DFT results

crystal, symmetry, case, theory, remark, result
In3Ga3P4As2, C222, 1 + 1 superlattice, DFT-r2SCAN, -, average volume per atom 23.7 Å³ per atom
MnFePt2Ni4 intermetallic, P-4m2, (1+1) SL, OFR2, -, magnetic moment per atom 1.25 μB per atom
Ta2VMn intermetallic, P4/mmm, -, mBEEF, doubtful: it includes the strain energy of another functional's geometry, enthalpy of formation -0.07 eV/atom
Ti2C, Fd-3m, -, PET-OMAD-S (machine-learned potential), -, average volume per atom 13.0 Å³ per atom
nickel iridium silicide NiIr2Si2, P-3m1, -, OFR2, -, enthalpy of formation -0.54 eV/atom
Pd2AgSn intermetallic, Fm-3m, -, DFT-PBEsol, -, enthalpy of formation -0.41 eV/atom
CsCl-type LiMg, -, -, DFT-r2SCAN, -, average volume per atom 20.2 Å³ per atom
TiCu5 intermetallic, Cmmm, -, DFT-PBEsol, -, bulk modulus B_0 159 GPa
gadolinium indium oxide GdInO3, P3m1, (1+1) SL, SevenNet-l3i5 (machine-learned potential), -, ω_max(Γ) of the simulation cell 487.1 cm⁻¹
lead tin selenide Pb5SnSe6, P4/mmm, -, WC, doubtful: it includes the strain energy of another functional's geometry, enthalpy of formation -0.51 eV/atom
Zr2CoNiGe2, Pmc21, 1 + 1 superlattice, DFT-PBEsol, -, bulk modulus B_0 170 GPa
Y2Co3RuSi2Ge2, Pm, 2 + 2 superlattice, DFT-r2SCAN, doubtful, enthalpy of formation -0.71 eV/atom